Computed values

DFT (r2SCAN) gives Hf6PtAlSb [P-6] a shear modulus G of 75 GPa and a Young's modulus E of 190 GPa.

DFT (r2SCAN) predicts that CdIn$_3$GeN$_5$ [C222$_1$, no. 20] has a shear modulus G of 62 GPa and a Young's modulus E of 162 GPa.

DFT (r2SCAN) predicts that Hf4Os3Zn [R-3m] has a shear modulus G of 95 GPa and a Young's modulus E of 246 GPa.

DFT (r2SCAN) gives zinc blende MgS a shear modulus G of 21 GPa and a Young's modulus E of 57 GPa.

DFT (r2SCAN) predicts that V2Be3Si [R-3m] has a shear modulus G of 183 GPa and a Young's modulus E of 414 GPa.

DFT (r2SCAN) predicts that TaW$_4$ [C2/m, no. 12] has a shear modulus G of 137 GPa and a Young's modulus E of 356 GPa. Experimentally, Ta0.2W0.8 (alloy, Im-3m) has a Young's modulus of 321 GPa (polycrystal, powder metallurgy, read from smoothed curve).

DFT (r2SCAN) predicts that ScB$_3$ [Pmma, no. 51] has a shear modulus G of 169 GPa and a Young's modulus E of 392 GPa.

r²SCAN+rVV10 gives Nb$_3$N$_2$ [R$\bar{3}$c, no. 167] a shear modulus G of 133 GPa and a Young's modulus E of 345 GPa.

DFT (r2SCAN) gives TaNiB [Pnma, no. 62] a shear modulus G of 186 GPa and a Young's modulus E of 461 GPa.

r²SCAN+rVV10 predicts that WTe$_3$O$_{12}$ [P$\bar{1}$, no. 2] has a shear modulus G of 116 GPa and a Young's modulus E of 254 GPa.

DFT (r2SCAN) predicts that ZrReSi [P4$_1$22, no. 91] has a shear modulus G of 92 GPa and a Young's modulus E of 241 GPa.

DFT (r2SCAN) predicts that Zr$_3$SiB$_5$ [P$\bar{6}$2m, no. 189] has a shear modulus G of 177 GPa and a Young's modulus E of 418 GPa.

DFT (r2SCAN) predicts that Lu2Hf4Ga3N3 [Cmcm] has a shear modulus G of 89 GPa and a Young's modulus E of 221 GPa.

DFT (r2SCAN) gives PaNi$_2$OsBe$_2$ [Cmmm, no. 65] a shear modulus G of 89 GPa and a Young's modulus E of 231 GPa.

DFT (r2SCAN) gives CdIn$_5$Sn$_2$O$_{12}$ [R3, no. 146] a shear modulus G of 61 GPa and a Young's modulus E of 163 GPa.

DFT (r2SCAN) predicts that Hf$_3$Ti$_3$Ge$_2$B [P$\bar{6}$2m, no. 189] has a shear modulus G of 110 GPa and a Young's modulus E of 266 GPa.

r²SCAN+rVV10 gives TeO$_3$ [Pnma, no. 62] a shear modulus G of 113 GPa and a Young's modulus E of 259 GPa.

DFT (r2SCAN) gives TiNbNH [P3m1] a shear modulus G of 108 GPa and a Young's modulus E of 278 GPa.

DFT (r2SCAN) predicts that Lu2Hf2Ti2Ga3N3 [Cmc21] has a shear modulus G of 90 GPa and a Young's modulus E of 223 GPa.

DFT-PBEsol gives ZnGaHfN$_3$ [Cc, no. 9] a shear modulus G of 59 GPa and a Young's modulus E of 157 GPa.

DFT (r2SCAN) gives Ti$_3$Hg$_3$B$_4$ [P$\bar{3}$m1, no. 164] a shear modulus G of 65 GPa and a Young's modulus E of 168 GPa.

DFT (r2SCAN) gives W2Ni3P [R-3m] a shear modulus G of 151 GPa and a Young's modulus E of 388 GPa.

DFT-PBEsol predicts that ScTi$_3$V$_4$W$_4$B$_8$C$_4$ [Amm2, no. 38] has a shear modulus G of 185 GPa and a Young's modulus E of 458 GPa.

DFT (r2SCAN) predicts that MnFe3Co2Rh2 [Pn-3m] has a shear modulus G of 102 GPa and a Young's modulus E of 260 GPa.

DFT (r2SCAN) predicts that ordered Hf$_{0.875}$Zr$_{0.125}$O$_2$ [P$\bar{4}$2m, no. 111] has a shear modulus G of 48 GPa and a Young's modulus E of 134 GPa.

DFT (r2SCAN) gives Mg2Pd2Si [C2/c] a shear modulus G of 29 GPa and a Young's modulus E of 79 GPa.

DFT (r2SCAN) gives D019 Ti$_3$In [P6$_3$/mmc, no. 194] a shear modulus G of 49 GPa and a Young's modulus E of 130 GPa.

DFT (r2SCAN) predicts that TiVW2 [Fm-3m] has a shear modulus G of 56 GPa and a Young's modulus E of 154 GPa.

DFT (r2SCAN) gives ThCr2Si2-type LaCo$_2$Si$_2$ a shear modulus G of 75 GPa and a Young's modulus E of 184 GPa.

DFT (r2SCAN) gives Nb6SnC2P3 [P-6m2] a shear modulus G of 107 GPa and a Young's modulus E of 271 GPa.

DFT (r2SCAN) predicts that Ti$_3$P [P4$_2$/n, no. 86] has a shear modulus G of 87 GPa and a Young's modulus E of 219 GPa.

DFT (r2SCAN) predicts that WNiP [P$\bar{6}$2m, no. 189] has a shear modulus G of 92 GPa and a Young's modulus E of 248 GPa.